Compound; Symmetry; System; Theory; Remark; Result
Mg4ZnCdO6; C2/m; -; r²SCAN; -; "mean bond length at the Cd site for 6-fold coordination 2.268 Å; mean bond length at the Zn site for 6-fold coordination 2.157 Å"
WAl5; R32; +2.4% axial strain in the [1-100] direction; HSE; -; "DOS within ~0.2 eV of EF 0.240 states/eV per atom; total energy per atom referenced to zero strain 4.626 meV atom⁻¹; uniaxial normal stress (compression negative) 3.667 GPa"
LaAg2Au2; Immm; -; HSEsol; -; computed bandgap energy 0.00 eV
AgZnBiO4; I-4; -; MACE-MPA-0 (machine-learned potential); doubtful: it relaxed to a cell whose proportions differ from the given one's by over 8%; B0 39 GPa